Calculated properties

Task: estimate the vdW-DF-cx result for the (10-10) surface of Al3Au2RhHf3 (P-62m, no. 189) (11.5 Å slab).
Answer: work function 3.33 eV

Task: estimate the WC result for the (001) surface of NiPd (C2/m, no. 12) (4.3 Å slab).
Answer: density of states within about 0.2 eV of the Fermi level 1.659 states/eV per atom, spin polarisation near the Fermi level -74.59 % and largest spin moment on one atom 0.827 μB

Task: estimate the r²SCAN+rVV10 result for a Cr dopant on a vanadium site in VRb2As2 (Ibam, no. 72) (on 1 of 6 sublattice sites).
Answer: net spin moment of the cell 7 μB and largest spin moment on one atom 2.740 μB

Q: What does r²SCAN+D3(BJ)-ATM give for a Zn dopant on a Nb site in ζ-Nb2O5 (on 1 of 8 sublattice sites)?
A: The net spin moment of the cell is 3 μB and the largest spin moment on one atom is 1.218 μB.

Task: estimate the DFT (PBEsol) result for ordered Ba2Cu2Te0.5S0.5Se2 (P-1, no. 2) (remark: doubtful: it relaxed to a cell whose proportions differ from the given one's by over 8%).
Answer: hole mass (harmonic mean over directions) 0.459 m_e and energy of mixing from Ba2Cu2SSe2 and Ba2Cu2TeSe2 in the C2/m structure 19.54 meV/atom

Q: What does DFT (PBEsol) give for the (11-20) surface of V6WO12 (R-3) (8.9 Å film)?
A: The net moment is 0.63 μB per atom.

Q: What does r²SCAN+D3(BJ)+SOC give for SnGe2 (I4_1/amd, no. 141)?
A: The density of states within about 0.2 eV of the Fermi level is 0.044 states/eV per atom.

Q: What does DFT (PBEsol) give for In4GeS3 (I4/mmm, no. 139) (remark: without LO-TO splitting)?
A: The top optical phonon is 211 cm⁻¹.

Q: What does DFT (PBEsol) give for the (010) surface of Pb3SSe2 (P21/m) (4.3 Å film)?
A: The electron affinity is 3.24 eV.

Task: estimate the MACE-MPA-0 (machine-learned potential) result for an Al dopant on a Cd site in chalcopyrite SnCdAs2 (I-42d, no. 122) (on 1 of 8 sublattice sites).
Answer: substitution energy -0.16 eV

Q: What does vdW-DF2 give for Zr4TiN5 (I4/m)?
A: The calculated band gap is 0.00 eV.

Task: estimate the SOGGA result for the (010) surface of Ga6NiCo5 (Cmmm, no. 65) (18.1 Å slab).
Answer: work function 4.84 eV

Task: estimate the DFT (PBEsol) result for a neutral Al-site vacancy in Al2Zn9Sc3 (C2/m, no. 12) (28-atom host supercell).
Answer: density of states within about 0.4 eV of the Fermi level 0.508 states/eV per atom

Task: estimate the PBEsol+D3(BJ) result for a Cl dopant on a F site in ZnPbRb2F6 (Fm-3m, no. 225) (on 1 of 24 sublattice sites).
Answer: calculated widest gap near the Fermi level 3.692 eV and calculated gap between filled and empty levels 3.692 eV

Task: estimate the r2SCAN meta-GGA result for a neutral Ni-site vacancy in AlNiCo2 (P4/mmm, no. 123) (32-atom host supercell).
Answer: density of states within about 0.4 eV of the Fermi level 0.698 states/eV per atom, spin polarisation near the Fermi level -55.85 %, net spin moment of the cell 25.2 μB and largest spin moment on one atom 1.708 μB

Q: What does r2SCAN meta-GGA give for the (0001) surface of Ag2SrS2 (P-3m1, no. 164) (6.9 Å slab)?
A: The surface energy is 0.41 J/m².

Task: estimate the HSE06 hybrid DFT result for a neutral La vacancy in LaAs5 (P21/m) (36-atom cell).
Answer: calculated gap between filled and empty levels 0.000 eV

Task: estimate the r2SCAN meta-GGA result for ordered AgTlS1.5Se0.5 (P1, no. 1).
Answer: lattice constant a 5.946 Å, lattice constant b 6.031 Å, lattice constant c 7.258 Å, density 6.264 g/cm³, mean distance to the nearest neighbour 2.555 Å and mean distance from Se to its 4 nearest neighbours 2.673 Å

Task: estimate the HSE06 hybrid DFT result for a neutral Mg-site vacancy (next to 3 Ag, 1 Ga and 10 Mg) in GaAg2Mg6 (P-3m1, no. 164) (36-atom host supercell).
Answer: density of states within about 0.4 eV of the Fermi level 0.266 states/eV per atom

Q: What does DFT (PBEsol) give for the (100) surface of Ti3Nb2C5 (C2/m, no. 12) (17.8 Å slab)?
A: The work function is 3.91 eV.

Task: estimate the DFT (PBEsol) result for ordered In0.25Ga0.75As0.25Sb0.75 (Cm, no. 8).
Answer: density of states within about 0.2 eV of the Fermi level 0.386 states/eV per atom

Q: What does optB88-vdW give for neutral interstitial B in Rh3Ca2As (R-3m, no. 166) (pure-element reservoirs, 24-atom supercell) (remark: doubtful: it includes the strain energy of another functional's geometry)?
A: The defect formation energy is 1.71 eV.

Q: What does PBEsol+DMFT give for a neutral O-site vacancy in FeCaBa2O6 (Fm-3m, no. 225) (30-atom host supercell)?
A: The largest lasting moment of a d shell in the paramagnet is 2.820 μB and the largest instantaneous moment of a d shell is 3.098 μB.

Task: estimate the HSE06 hybrid DFT result for chalcopyrite MgGeP2.
Answer: calculated widest gap near the Fermi level 2.108 eV and calculated gap between filled and empty levels 2.108 eV
In experiments on MgGeP2 (sphalerite, F-43m), the band gap is 2.0 eV.